## BaSO4 (barium sulfate) [Pnma], electrons
HSE06 + spin-orbit coupling results
Seebeck coefficient at 900 K and a carrier concentration of 1e+18 cm⁻³: -556 μV/K
Seebeck coefficient at 900 K and a carrier concentration of 1e+19 cm⁻³: -360 μV/K
Seebeck coefficient at 900 K and a carrier concentration of 1e+20 cm⁻³: -181 μV/K
Seebeck coefficient at 900 K and a carrier concentration of 1e+21 cm⁻³: -89 μV/K